Simulation summary

## TaRh (space group Pmma), W substituting for Ta (site 1 of 2), 1 in 12
HSE results
ΔE_sub: 0.75 eV

## In5AlP4As2 (space group Pm, no. 6), Ge on the P site (GeP) (site 3 of 4), substituted fraction x = 1/16
r²SCAN+D3(BJ)+SOC results
remark: doubtful: it includes the strain energy of another functional's geometry
ΔE_sub: 1.67 eV

## wolframite-type magnesium wolframate (space group P2/c, no. 13), Se on the O site (SeO) (next to 1 W), substituted fraction x = 1/16
r²SCAN results
ΔE_sub: 5.50 eV

## In3AlAs2Sb2 (space group Pmm2, no. 25), Sn on the As site (SnAs) (next to 4 In), substituted fraction x = 1/8
optPBE-vdW results
remark: doubtful: it includes the strain energy of another functional's geometry
ΔE_sub: 1.06 eV

## FeF3 (space group I41/amd), Co substituting for Fe, 1 in 8
HSE results
ΔE_sub: 1.64 eV

## LaNbO4 (space group I41/a), Al substituting for Nb, 1 in 8
GGA-PBEsol results
ΔE_sub: 5.31 eV

## BaBiBS4 (space group P-1), In substituting for B, 1 in 6
optB88-vdW results
remark: doubtful: it includes the strain energy of another functional's geometry
ΔE_sub: 1.24 eV

## Au3Cd5 (space group C2/c), Zn substituting for Cd (6-fold site), 1 in 20
r²SCAN results
ΔE_sub: -0.10 eV